DFT results

When neutral V_O (6-fold site) in monoclinic Na2TlFeO4 in P2/m (cell size N_atoms = 32) is calculated with HISS, the calculated widest gap near the Fermi level is 3.044 eV, the calculated gap between filled and empty levels is 3.044 eV, the net spin moment of the cell is 0.000 μB and the largest spin moment on one atom is 4.201 μB. When an isolated sheet of rhombohedral HfZr2S6 in R-3 (number of layers: 2) is calculated with DFT (LDA), the electron affinity is 5.54 eV.